Computed values

Within DFT (r2SCAN), an O vacancy with added H near the interface of amorphous HfO2 on amorphous InGaZn4O7 (0.2 Å into the amorphous HfO2 from interface 1) (remark: one site in one model; the defect moves or rebonds away from this site; a lower structure may be missing; the passivant doesn't stay bonded at the defect; includes a wider rearrangement of the stack; not checked against measurements) is found to have a H binding energy with E<sub>F</sub> at the valence band edge of a-InGaZn<sub>4</sub>O<sub>7</sub> (free-atom reference, positive = bound) of 4.11 eV, a binding energy of H relative to a free H atom (positive if bound), Fermi level at midgap of amorphous InGaZn<sub>4</sub>O<sub>7</sub> of 3.45 eV and a H binding energy with E<sub>F</sub> at the conduction band edge of a-InGaZn<sub>4</sub>O<sub>7</sub> (free-atom reference, positive = bound) of 2.79 eV.
an O vacancy with added H near the interface of amorphous HfO2 on amorphous InGaZnO4 (1.0 Å into the amorphous InGaZnO4 from interface 1) was studied in DFT (r2SCAN) (remark: one site in one model; not checked against measurements), where its binding energy of H relative to a free H atom (positive if bound), charge state 0 before and after binding equals 1.82 eV.
Within HISS, an As dangling bond (backed by one As, one Ga and one In) with added H near the interface of Al2O3 on As-terminated In0.5Ga0.5As(001) (1.3 Å into the In0.5Ga0.5As from interface 2, the lower As-terminated (001) face of In0.5Ga0.5As against Al2O3) (remark: one site in one model; a lower structure may be missing; not checked against measurements) is found to have a binding energy of H relative to a free H atom (positive if bound), charge state 0 before and after binding of 3.05 eV, an E<sub>bind</sub>(H) (isolated-atom reference, exothermic positive, E<sub>F</sub> at midgap of In<sub>0.5</sub>Ga<sub>0.5</sub>As) of 2.59 eV and an energy cost of removing the bound H as a free atom with E<sub>F</sub> at the conduction band edge of In<sub>0.5</sub>Ga<sub>0.5</sub>As of 2.17 eV.
a V_O–H complex near the a-Al<sub>2</sub>O<sub>3</sub>/bixbyite In<sub>2</sub>O<sub>3</sub>(001) interface (at a depth of 7.3 Å from interface 1 in bixbyite In<sub>2</sub>O<sub>3</sub>) was studied in hybrid DFT (HSE06) (remark: one site in one model; the passivant doesn't stay bonded at the defect; its depth differs with its charge; not checked against measurements), where its BE w.r.t. free H atom (E<sub>F</sub> at bixbyite In<sub>2</sub>O<sub>3</sub> VB edge, positive = bound) equals 5.04 eV and its H binding energy relative to the gas-phase atom (positive when bound, E<sub>F</sub> midway between the VBM and CBM of bixbyite In<sub>2</sub>O<sub>3</sub>) equals 3.74 eV.
Within DFT (r2SCAN), substitutional C on the Si site with added H near the SiO<sub>2</sub>/4H-SiC{0001} interface (depth 3.2 Å in the 4H-SiC, SiO<sub>2</sub> on Si-face (0001), interface 1) (remark: one site in one model; the passivant doesn't stay bonded at the defect; not checked against measurements) is found to have a binding energy of H relative to a free H atom (positive if bound), charge state +1 before and after binding of 3.90 eV, a binding energy of H relative to a free H atom (positive if bound), charge state 0 before and after binding of 2.30 eV, a BE vs. free H atom (E<sub>F</sub> at 4H-SiC VB edge, positive = bound) of 3.40 eV and an energy released on binding a free H atom with the Fermi level in the middle of the 4H-SiC band gap of 2.30 eV.
H-decorated O vacancy near the interface of amorphous HfO<sub>2</sub> on amorphous In<sub>3</sub>GaZn<sub>2</sub>O<sub>8</sub> (at a depth of 6.4 Å in amorphous In<sub>3</sub>GaZn<sub>2</sub>O<sub>8</sub> from interface 1) was studied in HISS (remark: one site in one model; a lower structure may be missing; the passivant doesn't stay bonded at the defect; not checked against measurements), where its H binding energy with E<sub>F</sub> at the conduction band edge of a-In<sub>3</sub>GaZn<sub>2</sub>O<sub>8</sub> (free-atom reference, positive = bound) equals 2.13 eV.
Within hybrid DFT (HSE06), W on Ga's site with added H near the interface of amorphous SiO<sub>2</sub> on amorphous InGaZnO<sub>4</sub> (model 2) (at a depth of 6.8 Å in amorphous InGaZnO<sub>4</sub> from interface 1) (remark: one site in one model; includes a wider rearrangement of the stack; an unsure charge correction; not checked against measurements) is found to have a H binding energy with E<sub>F</sub> at the valence band edge of a-InGaZnO<sub>4</sub> (free-atom reference, positive = bound) of 5.97 eV, a binding energy of H relative to a free H atom (positive if bound), Fermi level at midgap of amorphous InGaZnO<sub>4</sub> of 4.66 eV and a H binding energy with E<sub>F</sub> at the conduction band edge of a-InGaZnO<sub>4</sub> (free-atom reference, positive = bound) of 3.35 eV.
Within DFT (r2SCAN), an O vacancy with added H near the interface of amorphous Al2O3 on amorphous In3GaZn2O8 (1.3 Å into the amorphous In3GaZn2O8 from interface 1) (remark: one site in one model; a nearby site is lower; a lower state of another sort isn't counted; a lower structure may be missing; the passivant doesn't stay bonded at the defect; not checked against measurements) is found to have a binding energy of H relative to a free H atom (positive if bound), charge state +2 before and after binding of 2.33 eV.